According to r2SCAN, MgIr2Sn2 in P-3m1 has a net magnetic moment μ of 0.00 μB/atom.
According to HSE06, beta-lead(IV) oxide in P42/mnm has a heat of formation of -0.75 eV/atom. Experiment gives it a formation enthalpy of -277.4 kJ/mol (tetragonal, 298 K).
According to r2SCAN, YPtZn2 in Pmmn has a calculated VBM–CBM gap of 0.00 eV.
At the PBEsol level, Ti3CuN in Cmcm shows a net magnetic moment μ of 0.00 μB/atom.
According to r2SCAN+rVV10, K2OsBr4F2 in I4/mmm has a maximum on-site magnetic moment of 0.95 μB, a magnetization of 0.00 T and a lowest energy among non-FM spin configurations, referenced to FM of -6 meV per magnetic atom.
According to r2SCAN, YNiPt4 in R3m has a mean atomic volume of 16.5 Å³/atom.
At the G0W0@r2SCAN level, LiAlSiO4 in C2221 (start: r²SCAN) shows a smallest direct energy gap from single-shot GW with r²SCAN orbitals and eigenvalues of 8.78 eV and a G₀W₀/r²SCAN gap difference E_g(direct) − E_g(fundamental) of 0.00 eV.
According to r2SCAN, Cs3N2Br9 in Cm has a net magnetic moment μ of 0.00 μB/atom.
According to r2SCAN, Na2Si3O7 (sodium trisilicate) in Cmc21 has a heat of formation of -2.79 eV/atom.
At the r2SCAN level, RhPt2Al2 in I4/mmm shows a crystallographic density D_x of 12.91 g/cc, a cohesive energy of the solid of 5.78 eV/atom and a N(E_F) of 0.214 per eV per atom.
According to r2SCAN+rVV10, BaYCuCoO5 in P4mm has a calculated VBM–CBM gap of 0.45 eV.
At the r2SCAN level, NbNiPd in Imm2 shows a net magnetic moment μ of 0.00 μB/atom.